Computed values

Pb$_{5}$SnTe$_{6}$ (No. 12) / TASK (remark: doubtful) / effective mass of electrons: 0.17 m₀
Ga2Sb4N3P3 (P3m1) / rVV10 / density of electronic states g(E) within roughly 0.4 eV on either side of the Fermi level: 0.371 states/eV per atom
MgCd$_{2}$Hg$_{2}$S$_{5}$ (No. 12) / DFT-r2SCAN / average of the 6 shortest interatomic distances from the S site: 2.727 Å
ScHfP$_{2}$ (No. 166) / DFT (LDA) / density of electronic states g(E) within roughly 0.2 eV on either side of the Fermi level: 0.351 states/eV per atom / Fermi velocity averaged over the Fermi surface: 6.737 10⁵ m/s
MgCl$_{2}$, isolated sheet, both in-plane lattice constants changed by +1% / DFT-r2SCAN (remark: without LO-TO splitting) / highest phonon wavenumber at q = 0 (without LO–TO splitting): 392 cm-1
Cs2TaOBr5 (I4mm) / DFT-PBEsol / calculated direct band gap: 1.923 eV
TiIrGe (No. 62) / HISS / atomic volume: 14.9 A^3/atom
TiCo$_{2}$Al$_{2}$ (No. 160), under uniaxial strain of -2% in the [0001] direction / DFT-r2SCAN / total magnetic moment per atom: 0.37 μB/atom